transition-state theory on ωB97M-V//r2SCAN+rVV10 gives the reaction O-H* + Hf(NEtMe)4 → O-Hf(NEtMe)3* + HNEtMe (Hf(NEtMe)4 = tetrakis(ethylmethylamido)hafnium) at a full inhibitor layer of bis(dimethylamino)dimethylsilane (bound by SiMe2(NMe2)2 + H* → SiC4H12N* + C2H7N; 2.1 per nm²), less one molecule per cell, on amorphous SiO2 with 4.1 OH per nm² (1.45 nm² cell, gas at 10 Pa) (remark: not checked against measurements; one patch of a glass that a learned potential made; the reference layer relaxed to a lower form; the slab has a lower form; with estimated vibrations) a lg(r_net / s⁻¹) per site, competing pathways excluded, T = 150 °C of 4.0, a lg(r_net / s⁻¹) per site, competing pathways excluded, T = 250 °C of 3.2 and a lg(r_net / s⁻¹) per site, competing pathways excluded, T = 350 °C of 2.2.

r2SCAN on r2SCAN+rVV10 geometries gives a surface Hf atom (bonded to 6 O, and to N of the adsorbate; 1.8 Å below the adsorbate-free surface's top heavy atom) beside intact adsorbed benzotriazole on hydroxylated (-111) face of monoclinic-phase HfO2 bearing 2.3 terminal and 2.3 bridging OH groups per square nanometer (surface coverage 0.76 nm⁻²) a ground-state Bader charge of Hf of 2.66 e and a Bader charge on Hf in the core-hole state, including the charge of the hole of 2.80 e.

HSE06 on r2SCAN geometries predicts that an H atom (neighbours Zn at 1.68 Å (which has 3 O), In at 1.90 Å (5 O); nearest O at 2.69 and 2.79 Å) at interstitial H (charge -1; as H on metal; nearest metals Zn at 1.7 Å, In at 1.9 Å, In at 3.4 Å, Zn at 3.5 Å and Ga at 3.5 Å) in reduced-density amorphous InGaZnO4 (ρ = 4.75 g cm⁻³) (remark: such values missed their lab check, which had only other elements; a learned potential made the glass; usually not the lowest form at this charge; includes a lasting rearrangement of the glass) has a nuclear quadrupole coupling constant C_Q of ²H of 0.057 MHz and a ηQ of 0.48.

r2SCAN+rVV10 predicts that MoCl5 adsorbed on a full inhibitor layer of benzenethiol (bound by PhSH + OH* → C6H5S* + H2O; 2.7 per nm²), less one molecule per cell, on amorphous Al2O3 with 7.2 OH per nm² (1.11 nm² cell) (remark: one patch of a glass that a learned potential made; the slab has a lower form) has a closest approach of the molecule's Cl to any surface H atom of 2.20 Å, a minimum interatomic distance between Mo of the adsorbed molecule and S of the inhibitor layer of 2.60 Å, a height of the precursor Mo atom above the topmost heavy atom of the undisturbed layer of -1.4 Å and a net molecular charge in the adsorbed state (Bader partitioning) of -0.35 e.